Computed values

Calculations on SnSiO4 (space group Cmmm) (-1.6% uniaxial strain along [100]) with GGA-PBEsol yield an elastic strain energy of 3.566 meV/atom and a longitudinal stress in uniaxial tension (+) or compression (−) of -6.727 GPa.

With GGA-PBE, we obtain for rhombohedral magnesium germanium nitride (space group R-3m) (uniaxially strained by +1.6% along [0001], zero transverse strain) an elastic strain energy of 3.028 meV/atom and a longitudinal stress in uniaxial tension (+) or compression (−) of 6.447 GPa.

With MACE-MPA-0 (machine-learned potential), we obtain for NaLiNb2O6 (space group R3) (+1.5% shear strain between [0001] and [1-100]) an elastic strain energy of 0.254 meV/atom and a stress in shear of 0.454 GPa.

Calculations on tetragonal Mg2SnSiN4 (space group I-4) (-0.75% equibiaxial strain in (100)) with PET-OMat-S (machine-learned potential) yield an elastic strain energy of 1.025 meV/atom and an average in-plane stress (tensile positive) of -1.701 GPa.

Calculations on orthorhombic TiSi2O6 (space group C222) (biaxially strained by +3% in the (001) plane, cell otherwise fixed) with rigid-ion Morse (force field) yield an elastic strain energy of 20.61 meV/atom and an average in-plane stress (tensile positive) of 6.750 GPa.

With rev-vdW-DF2, we obtain for cubic Rb2PdF6 (space group Fm-3m) (-1% equibiaxial strain in (001)) an elastic strain energy of 0.428 meV/atom and an average in-plane stress (tensile positive) of -0.312 GPa.

With GGA-PBE, we obtain for Ba2HfTaO6 (space group P4/mmm) (-2.4% uniaxial strain along [001]) an elastic strain energy of 8.614 meV/atom and a longitudinal stress in uniaxial tension (+) or compression (−) of -8.107 GPa.

Calculations on orthorhombic In4Al2P3As3 (space group Pmm2) (-2% equibiaxial strain in (001)) with GGA-PBE yield an elastic strain energy of 5.894 meV/atom and an average in-plane stress (tensile positive) of -1.879 GPa.

Calculations on orthorhombic PtNi2 (space group Immm) (uniaxially strained by -1% along [100]) with PET-OMat-S (machine-learned potential) yield an elastic strain energy of 0.970 meV/atom and a longitudinal stress in uniaxial tension (+) or compression (−) of -2.513 GPa.

With SevenNet-l3i5 (machine-learned potential), we obtain for a sheet of CaCl2 (-1.5% uniaxial strain in its plane, at right angles to a shortest lattice vector) an elastic strain energy of 0.834 meV/atom and a uniaxial stress (tension positive) of -0.367 N/m.

With GGA-PBEsol, we obtain for a free-standing 2D crystal of tungsten telluride (uniaxial strain ε_yy = +0.8%, y in-plane and ⊥ shortest lattice vector) an elastic strain energy of 0.595 meV/atom and a uniaxial stress (tension positive) of 0.754 N/m.

Calculations on CsScMo2O8 (space group P-3m1) (-1% uniaxial strain along [1-100]) with CHGNet 0.3.0 (machine-learned potential) yield an elastic strain energy of 0.295 meV/atom and a longitudinal stress in uniaxial tension (+) or compression (−) of -0.386 GPa.